Simulation summary

N12 gives Rb₃CrS₄ (rubidium chromium sulfide) in I4̄3m a computed band gap of 0.00 eV.

HSE06 hybrid DFT gives La2ScAlO6 in P-6m2 a computed band gap of 2.96 eV.

SCAN0 gives Li2C2N2SeS in Pm a computed band gap of 6.19 eV.

PBE0-1/3 gives MgAg2SnTe4 in Ama2 a computed band gap of 1.96 eV.

DFT (PBEsol) gives La₃Cu₃Sb₄ (lanthanum copper antimonide) in I4̄3d (at 6 GPa) a computed band gap of 0.19 eV.

DFT (PBEsol) predicts that ZrTiPd2Cu2Al2 in P-4m2 has a computed band gap of 0.00 eV.

HSE06 hybrid DFT predicts that intermetallic Ru₃Ir₂Ni₂ in R3̄m (+2% biaxial strain in the (10-10) plane) has a computed band gap of 0.00 eV.

DFT (PBEsol) predicts that CuAgZnBr₄ (copper silver zinc bromide) in P1 (P1 order with 50% unlike pairs) has a computed band gap of 1.27 eV.

DFT-LDA gives intermetallic IrAuCd₂In₂ in P4/mmm a computed band gap of 0.00 eV.

SCAN0 gives Hg₂Cd₄S₃Se₃ in P3m1 (at 2 GPa) a computed band gap of 1.80 eV.

DFT (PBEsol) predicts that La₂Rh₂PdSi₃ (lanthanum rhodium palladium silicide) in Amm2 has a computed band gap of 0.00 eV.

r2SCAN meta-GGA gives Pb2CoWO6 in C2/m (remark: doubtful) a computed band gap of 0.00 eV.